DFT results

monoclinic YScMn2CSi2(010) surface [Cm], 9.2 Å film by DFT-HSE06 -> theoretical band-gap energy 0.00 eV
rhombohedral Al<sub>2</sub>Bi<sub>2</sub>O<sub>7</sub>Sr [R32, rhombohedral], aluminum-site silicon, 1 in 8 by DFT-r2SCAN -> maximum spin magnetic moment on a single atom 0.022 Bohr magnetons
trigonal palladium silicide [P31m, trigonal], palladium-site aluminum (4-fold site), 1 in 18 by r2SCAN+SOC -> DOS near E<sub>F</sub> (about ±0.4 eV) 0.195 states/eV per atom
tetragonal Cr<sub>2</sub>Ga<sub>4</sub>Sc(101) surface [I4/mmm, tetragonal], 3.9 Å film by DFT-r2SCAN (remark: doubtful: the cell's symmetry or starting geometry may have kept it from a lower structure) -> magnetic moment per atom 0.15 Bohr magnetons per atom
tetragonal MgNi<sub>2</sub>P<sub>2</sub>(100) surface [I4/mmm, tetragonal], 9.6 Å film by DFT-r2SCAN -> surface energy γ 1.17 J m-2
monoclinic calcium metavanadate [C2/m, monoclinic], vanadium-site iridium, 1 in 6 by DFT-HSE06 (remark: doubtful) -> theoretical maximum bandgap in the neighbourhood of the Fermi energy 2.091 eV
orthorhombic MgN<sub>5</sub>Ti<sub>4</sub> [Immm, orthorhombic] by PET-MAD-S 1.6 (machine-learned potential) -> enthalpy of formation -1.85 eV per atom
monoclinic Pb<sub>4</sub>Se<sub>3</sub>Sn<sub>4</sub>Te<sub>5</sub> [Cm, monoclinic] by DFT-r2SCAN -> theoretical maximum bandgap in the neighbourhood of the Fermi energy 0.474 eV, theoretical ε(lowest unoccupied) − ε(highest occupied) 0.474 eV
tetragonal MgSnZr<sub>2</sub>(100) surface [I4/mmm, tetragonal], 6.5 Å film by WC -> vacuum work function 3.31 eV
monoclinic Al<sub>2</sub>Ba<sub>3</sub>Bi<sub>4</sub> [C2/m, monoclinic] by DFT-PBEsol -> DOS near E<sub>F</sub> (about ±0.4 eV) 0.253 states/eV per atom
hexagonal NiSiTi(10-10) surface [P-62m, hexagonal], 10.5 Å film by HISS -> DOS near E<sub>F</sub> (about ±0.2 eV) 0.369 states/eV per atom
cubic CoGaGe [F-43m, cubic] by BEEF-vdW (remark: doubtful: it includes the strain energy of another functional's geometry) -> enthalpy of formation -0.09 eV per atom
tetragonal AuLa<sub>2</sub>Pt<sub>2</sub> [P4/mbm, tetragonal] by DFT-PBEsol -> DOS near E<sub>F</sub> (about ±0.4 eV) 0.544 states/eV per atom
Ti2Au2C [R-3m], (11-20) surface, 10.6 Å film by HISS -> theoretical band-gap energy 0.00 eV
trigonal Cd<sub>6</sub>S<sub>2</sub>SeTe<sub>3</sub> [P3m1, trigonal], neutral selenium-on-tellurium antisite (site 2 of 3), 36-atom cell, from the pure elements by r2SCAN+rVV10 -> E<sub>f</sub> -0.54 eV
Pd2P [Cmc21] by HISS -> DOS near E<sub>F</sub> (about ±0.4 eV) 0.223 states/eV per atom
orthorhombic AgO<sub>2</sub>Rb(100) surface [Cmcm, orthorhombic], 4.6 Å film by DFT (LDA) (remark: doubtful: it includes the strain energy of another functional's geometry) -> surface energy γ 0.21 J m-2
tetragonal aluminum antimonide(100) surface [P4<sub>2</sub>/mnm, tetragonal], 11.2 Å film by DFT-HSE06 -> surface energy γ 0.43 J m-2
rhombohedral Au<sub>3</sub>Pt [R-3m, rhombohedral] by DFT-HSE06 -> theoretical band-gap energy 0.00 eV
orthorhombic molybdenum disilicide [Pnma, orthorhombic], silicon-site aluminum (10-fold site), 1 in 16 by DFT-PBEsol -> substitution energy 0.62 eV
Ba2ZnBi2 [Cmc21], (100) surface, 9.7 Å film by EV93 -> E<sub>vac</sub> − E<sub>VBM</sub> 3.08 eV
FeCoNi2 [P4/mmm], neutral Co vacancy, 32-atom cell, from the pure elements by PET-OMat-S (machine-learned potential) -> E<sub>f</sub> 1.59 eV
monoclinic Al<sub>6</sub>Co<sub>5</sub>Ru [C2/m, monoclinic], cobalt-site iridium (site 1 of 3), 1 in 15 by DFT-r2SCAN -> DOS near E<sub>F</sub> (about ±0.4 eV) 0.261 states/eV per atom
rhombohedral CNTaTi [R3m, rhombohedral], neutral carbon-site vacancy, 28-atom cell by DFT-PBEsol -> DOS near E<sub>F</sub> (about ±0.4 eV) 0.374 states/eV per atom